{"formula": "SrCa2MoN4", "sg": "#61", "xc": "r2SCAN", "average Bader volume of Sr [Å3]": 19.0, "average Bader volume of Ca [Å3]": 12.8, "average Bader volume of Mo [Å3]": 11.7, "average Bader volume of N [Å3]": 19.0}
{"formula": "Mg2Rh5P3", "sg": "#36", "xc": "r2SCAN", "average Bader volume of Mg [Å3]": 5.3, "average Bader volume of Rh [Å3]": 17.3, "average Bader volume of P [Å3]": 14.7}
{"formula": "FrLa2AgS4", "sg": "#63", "xc": "r2SCAN+rVV10", "average Bader volume of Fr [Å3]": 38.9, "average Bader volume of Ag [Å3]": 20.2, "average Bader volume of La [Å3]": 21.7, "average Bader volume of S [Å3]": 31.4}
{"formula": "HfZr2IrCu2Al3", "sg": "Amm2", "xc": "r2SCAN", "average Bader volume of Hf [Å3]": 15.0, "average Bader volume of Zr [Å3]": 14.8, "average Bader volume of Ir [Å3]": 33.2, "average Bader volume of Cu [Å3]": 22.9, "average Bader volume of Al [Å3]": 9.0}
{"formula": "K3NbO3S", "sg": "P21/m", "xc": "r2SCAN", "average Bader volume of K [Å3]": 21.5, "average Bader volume of Nb [Å3]": 12.6, "average Bader volume of O [Å3]": 20.6, "average Bader volume of S [Å3]": 39.9}
{"formula": "C15H15BF4N2", "sg": "#4", "xc": "r2SCAN+rVV10", "average Bader volume of C [Å3]": 10.2, "average Bader volume of H [Å3]": 5.8, "average Bader volume of B [Å3]": 1.0, "average Bader volume of N [Å3]": 11.3, "average Bader volume of F [Å3]": 15.9}
{"formula": "C10H10N2O4", "sg": "P21/c", "xc": "r2SCAN+rVV10", "average Bader volume of C [Å3]": 8.1, "average Bader volume of H [Å3]": 6.8, "average Bader volume of O [Å3]": 14.8, "average Bader volume of N [Å3]": 21.3}
{"formula": "WMoCr2", "sg": "#225", "xc": "r2SCAN", "average Bader volume of W [Å3]": 17.3, "average Bader volume of Mo [Å3]": 15.3, "average Bader volume of Cr [Å3]": 11.0}
{"formula": "Cu3Cr8SnS16", "sg": "#160", "xc": "r2SCAN", "average Bader volume of Cu [Å3]": 13.9, "average Bader volume of Cr [Å3]": 9.6, "average Bader volume of Sn [Å3]": 18.4, "average Bader volume of S [Å3]": 22.5}
{"formula": "Sr6ZnNb2O12", "sg": "C2/m", "xc": "r2SCAN", "average Bader volume of Sr [Å3]": 16.9, "average Bader volume of Zn [Å3]": 8.2, "average Bader volume of Nb [Å3]": 8.6, "average Bader volume of O [Å3]": 14.6}
{"formula": "W2Rh9Zn", "sg": "P4/mmm", "xc": "r2SCAN", "average Bader volume of W [Å3]": 12.8, "average Bader volume of Rh [Å3]": 14.6, "average Bader volume of Zn [Å3]": 10.8}
{"formula": "YZrAg6", "sg": "#25", "xc": "r2SCAN", "average Bader volume of Y [Å3]": 15.0, "average Bader volume of Zr [Å3]": 15.1, "average Bader volume of Ag [Å3]": 20.5}
{"formula": "SrRh2F11", "sg": "#140", "xc": "r2SCAN", "average Bader volume of Sr [Å3]": 17.1, "average Bader volume of Rh [Å3]": 10.0, "average Bader volume of F [Å3]": 14.5}
{"formula": "Ge2SiAs3", "sg": "C2/m", "xc": "r2SCAN+rVV10", "average Bader volume of Ge [Å3]": 19.6, "average Bader volume of Si [Å3]": 15.2, "average Bader volume of As [Å3]": 28.7}
{"formula": "HfCoZn11", "sg": "C2/m", "xc": "r2SCAN", "average Bader volume of Hf [Å3]": 16.1, "average Bader volume of Co [Å3]": 13.0, "average Bader volume of Zn [Å3]": 14.1}
{"formula": "Cr3GeN", "sg": "#63", "xc": "r2SCAN", "average Bader volume of Cr [Å3]": 10.8, "average Bader volume of Ge [Å3]": 19.0, "average Bader volume of N [Å3]": 10.0}
{"formula": "LuNiB4", "sg": "#55", "xc": "r2SCAN", "average Bader volume of Lu [Å3]": 11.8, "average Bader volume of Ni [Å3]": 9.8, "average Bader volume of B [Å3]": 8.4}
{"formula": "SrIn(PO4)2", "sg": "#12", "xc": "r2SCAN", "average Bader volume of Sr [Å3]": 17.7, "average Bader volume of In [Å3]": 11.2, "average Bader volume of P [Å3]": 2.8, "average Bader volume of O [Å3]": 16.1}
{"formula": "Ca2IBr3", "sg": "#164", "xc": "r2SCAN+rVV10", "average Bader volume of Ca [Å3]": 13.9, "average Bader volume of I [Å3]": 51.7, "average Bader volume of Br [Å3]": 42.0}
{"formula": "FeTiWO6", "sg": "#102", "xc": "r2SCAN+U", "average Bader volume of Fe [Å3]": 9.2, "average Bader volume of Ti [Å3]": 6.8, "average Bader volume of W [Å3]": 8.5, "average Bader volume of O [Å3]": 12.4}
{"formula": "La2Ir5AlB2", "sg": "P4/mbm", "xc": "r2SCAN", "average Bader volume of La [Å3]": 16.6, "average Bader volume of Ir [Å3]": 19.7, "average Bader volume of Al [Å3]": 7.5, "average Bader volume of B [Å3]": 7.2}
{"formula": "Y2Mn2Cu15", "sg": "#166", "xc": "r2SCAN", "average Bader volume of Y [Å3]": 15.1, "average Bader volume of Mn [Å3]": 12.5, "average Bader volume of Cu [Å3]": 13.7}
{"formula": "La2Pd4AgGe3", "sg": "P-4m2", "xc": "r2SCAN", "average Bader volume of La [Å3]": 21.9, "average Bader volume of Pd [Å3]": 20.4, "average Bader volume of Ag [Å3]": 18.6, "average Bader volume of Ge [Å3]": 18.2}
{"formula": "Ra3PI2", "sg": "#12", "xc": "r2SCAN+rVV10", "average Bader volume of Ra [Å3]": 35.8, "average Bader volume of P [Å3]": 46.1, "average Bader volume of I [Å3]": 54.3}